Calculated properties

Formula & Symmetry & System & Theory & Result \\
\hline
ErMnO3 & Pnma & (001) surface, 5.2 Å film & TASK & electron affinity 4.24 eV \\
Ge4 Pd3 & R-3m & - & BEEF-vdW & DOS within ~0.4 eV of EF 0.390 states/eV per atom \\